Calculated properties

r²SCAN predicts that a neutral copper-site vacancy (V$_{\mathrm{Cu}}$) in HgCu$_{2}$SiTeS$_{3}$ (space group Cm) (Cu-rich limit) has a formation energy of 0.3 eV.
r2SCAN+rVV10 gives a neutral missing In atom (VIn) in Nd2InTe (space group #63) (In-rich) a formation energy of 2.6 eV.
r2SCAN+rVV10 predicts that a neutral aluminum-site vacancy (V$_{\mathrm{Al}}$) in Al$_{2}$MgTe$_{4}$ (space group I$\bar{4}$) (Al-rich limit) has a formation energy of 3.1 eV.
r2SCAN+rVV10 gives a neutral indium-site vacancy (V$_{\mathrm{In}}$) in In$_{5}$As$_{3}$Se$_{3}$ (space group Pmm2) (In-rich limit) a formation energy of 2.9 eV.
r²SCAN predicts that a neutral tantalum-site vacancy (V$_{\mathrm{Ta}}$) in Ta$_{3}$BiO$_{9}$ (space group P2$_{1}$/m) (Ta-rich limit) has a formation energy of 14.5 eV.
r2SCAN+rVV10 predicts that a neutral magnesium-site vacancy (V$_{\mathrm{Mg}}$) in pyrite-type magnesium ditelluride (space group Pa$\bar{3}$) (Mg-rich limit) has a formation energy of 3.7 eV.
r2SCAN+rVV10 predicts that a neutral barium-site vacancy (V$_{\mathrm{Ba}}$) in ZnBa$_{2}$As$_{2}$ (space group Ibam) (Ba-rich limit) has a formation energy of 4.0 eV.
r²SCAN predicts that a neutral indium-site vacancy (V$_{\mathrm{In}}$) in magnesium indium sulfide (space group Fd$\bar{3}$m) (In-rich limit) has a formation energy of 5.5 eV.